DFT results

Task: estimate the r²SCAN+rVV10 with HSE06 band edges result for Au(111) on Si-ended La2SiO5(010) (X1 oxyorthosilicate structure).
Answer: φ<sub>Bn</sub> 3.24 eV

Q: What does r²SCAN+rVV10 give for Cu<sub>3</sub>Al(100) on a ZnSb<sub>2</sub>O<sub>6</sub>(101) substrate (remark: this method failed a lab check: work of separation)?
A: The interfacial work of separation is 2.05 J/m^2.

Q: What does r²SCAN+rVV10 give for Si<sub>2</sub>N<sub>2</sub>O(010) on a Ti(10-10) substrate (remark: this method missed its lab check)?
A: The out-of-plane static dielectric constant of the film is 6.13.

Q: What does r²SCAN+rVV10 give for an InGaP<sub>2</sub>(100) [zincblende (110)]/CuGaSe<sub>2</sub>(110) stack (remark: not checked against measurements)?
A: The valence band offset (InGaP<sub>2</sub> relative to CuGaSe<sub>2</sub>) is -0.37 eV and the conduction band offset (InGaP<sub>2</sub> relative to CuGaSe<sub>2</sub>) is 0.43 eV.